With r²SCAN+U, we obtain for ZnNiF6 [P312] an energy of formation of -1.95 eV per atom.